When a surface Ti atom (bonded to H and 9 Ti; level with the adsorbate-free surface's top heavy atom; one of 2 alike) beside the adsorbed product of the step N2H4 → NHNH2* + H* (N2H4 dissociates at a bond to H) on clean Ti(0001) (surface coverage 0.84 nm⁻²) is calculated with r2SCAN+rVV10 (remark: the product may have lower forms), the bond length Ti-H is 1.98 Å, the shortest bond length Ti-Ti is 2.75 Å and the longest bond length Ti-Ti is 2.97 Å.